With revPBE, we obtain for WZ indium(III) phosphide (+4.5% strain applied along the [0001] axis) a lowest ω_opt(Γ) (< 0 if imaginary) of 56.56 cm^-1.
Calculations on L12 PdAu3 with PBEsol (remark: doubtful) yield a density of states N(E) averaged over approximately EF ± 0.2 eV of 0.329 states/eV per atom.
With PBE, we obtain for Cd3In2SiO8 in Cm, no. 8 (biaxial ε∥ = +1%, (100) plane) a computed band gap of 0.29 eV.
Calculations on Co11GeSi4 in Pm-3m, no. 221 with PBE yield a unit-cell edge length a of 5.601 angstrom.
With rev-vdW-DF2, we obtain for Ge2YGaTe5 in R3m, no. 160 a formation energy from the elements of -0.46 eV/atom.
With r²SCAN, we obtain for Mg2GeSnO6 in R3 a formation energy from the elements of -2.31 eV/atom.
Calculations on KNaO8I2 in R-3m, no. 166 with PBEsol yield a direction-averaged optical dielectric constant of 2.774, a directionally averaged long-wavelength refractive index of 1.665 and an extraordinary minus ordinary refractive index of -0.066.
With PBEsol, we obtain for MnCoPtCu in Pmmm, no. 47 a theoretical density of 12.54 g cm⁻³, an average nearest-neighbor distance ⟨dNN⟩ of 2.564 angstrom, a unit-cell edge length a of 3.611 angstrom, a b-axis lattice constant of 3.640 angstrom, a cell parameter along the c axis of 3.754 angstrom and an average distance from the Cu site to its 12 nearest neighbors of 2.594 angstrom.